Simulation summary

* Sr3W2O9 (R-3c): DFT-r2SCAN theoretical density 6.89 g/cm3, formation energy with respect to competing phases 70 meV atom⁻¹, E_coh per atom 6.21 eV per atom
* calcium aluminum nitride Ca3Al3N5 (P-1): DFT-r2SCAN theoretical density 3.10 g/cm3, formation energy with respect to competing phases -6 meV atom⁻¹, E_coh per atom 5.12 eV per atom
* ordered ZnSe0.8S0.2 (R3m): DFT-r2SCAN theoretical density 5.07 g/cm3, formation energy with respect to competing phases 8 meV atom⁻¹, E_coh per atom 2.91 eV per atom
* Sc5Sb4Te (Immm): DFT-r2SCAN theoretical density 5.48 g/cm3, formation energy with respect to competing phases 6 meV atom⁻¹, E_coh per atom 4.44 eV per atom, density of states at the Fermi level 0.26 per eV per atom
* Ta6IrAu (Pm-3): DFT-r2SCAN theoretical density 17.71 g/cm3, formation energy with respect to competing phases 30 meV atom⁻¹, E_coh per atom 7.58 eV per atom, density of states at the Fermi level 0.79 per eV per atom
* lithium copper cobalt oxide Li2CuCoO4 (Imma): DFT-r2SCAN theoretical density 5.06 g/cm3, formation energy with respect to competing phases 7 meV atom⁻¹, E_coh per atom 4.38 eV per atom
* B2 NiAl (Pm-3m): DFT-r2SCAN theoretical density 6.08 g/cm3, formation energy with respect to competing phases -56 meV atom⁻¹, E_coh per atom 4.79 eV per atom, density of states at the Fermi level 0.40 per eV per atom [lab value: density = 5.88 g/cm³]
* KMgBO3 (P213): DFT-r2SCAN theoretical density 2.57 g/cm3, formation energy with respect to competing phases 1 meV atom⁻¹, E_coh per atom 5.51 eV per atom [lab value: density = 2.543 g/cm³ (powder, X-ray density, X-ray diffraction)]
* La2Zn6Ge3 (P-62m): DFT-r2SCAN theoretical density 7.02 g/cm3, formation energy with respect to competing phases -18 meV atom⁻¹, E_coh per atom 3.08 eV per atom, density of states at the Fermi level 0.10 per eV per atom
* magnesium manganese oxide MgMn5O8 (I-4m2): r2SCAN+U theoretical density 4.55 g/cm3, formation energy with respect to competing phases 2 meV atom⁻¹
* ThSi2-type YSi2: r2SCAN+rVV10 theoretical density 4.21 g/cm3, formation energy with respect to competing phases 76 meV atom⁻¹, E_coh per atom 5.25 eV per atom, density of states at the Fermi level 0.41 per eV per atom [lab value: density = 4.39 g/cm³ (tetragonal, theoretical density)]
* Tb5Ga2Bi2 (Cmce): DFT-PBEsol theoretical density 9.33 g/cm3, formation energy with respect to competing phases -7 meV atom⁻¹, density of states at the Fermi level 0.90 per eV per atom
* Sc4ON3 (Cmmm): DFT-r2SCAN theoretical density 4.39 g/cm3, formation energy with respect to competing phases 1 meV atom⁻¹, E_coh per atom 6.68 eV per atom, density of states at the Fermi level 0.17 per eV per atom
* lanthanum terbium selenide LaTb2Se4 (I-42d): r2SCAN+rVV10 theoretical density 7.51 g/cm3, formation energy with respect to competing phases 73 meV atom⁻¹, density of states at the Fermi level 0.71 per eV per atom
* Nb2Mo (I4/mmm): r2SCAN+rVV10 theoretical density 9.18 g/cm3, formation energy with respect to competing phases -2 meV atom⁻¹, E_coh per atom 6.62 eV per atom, density of states at the Fermi level 0.84 per eV per atom
* iron boride FeB2 (Pnma): DFT-r2SCAN theoretical density 6.06 g/cm3, formation energy with respect to competing phases 40 meV atom⁻¹, E_coh per atom 5.82 eV per atom
* iridium germanide IrGe (Pnma): DFT-r2SCAN theoretical density 14.05 g/cm3, formation energy with respect to competing phases -16 meV atom⁻¹, E_coh per atom 5.82 eV per atom, density of states at the Fermi level 0.52 per eV per atom
* antiperovskite Ti3InC: DFT-r2SCAN theoretical density 5.93 g/cm3, formation energy with respect to competing phases -10 meV atom⁻¹, E_coh per atom 5.46 eV per atom, density of states at the Fermi level 0.63 per eV per atom
* FePO4·H2O (C2/c): r2SCAN+U theoretical density 3.19 g/cm3, formation energy with respect to competing phases -6 meV atom⁻¹
* Ag2Ga2SeS3 (C2): r2SCAN+rVV10 theoretical density 5.01 g/cm3, formation energy with respect to competing phases 3 meV atom⁻¹, E_coh per atom 3.63 eV per atom
* Bi3AsTe6 (R3m): rev-vdW-DF2 theoretical density 7.37 g/cm3, formation energy with respect to competing phases 14 meV atom⁻¹
* body-centered cubic Ta: DFT-r2SCAN theoretical density 16.65 g/cm3, E_coh per atom 7.96 eV per atom, density of states at the Fermi level 1.226 per eV per atom [lab value: density = 16.65 g/cm³ (bcc), cohesive energy = 8.1 eV per atom (bcc)]
* ZnAlAsSe (Pmm2): DFT-r2SCAN theoretical density 4.48 g/cm3, formation energy with respect to competing phases 39 meV atom⁻¹, E_coh per atom 3.31 eV per atom
* Ni3AlO6 (P-3m1): r2SCAN+U theoretical density 5.02 g/cm3, formation energy with respect to competing phases 82 meV atom⁻¹, density of states at the Fermi level 0.19 per eV per atom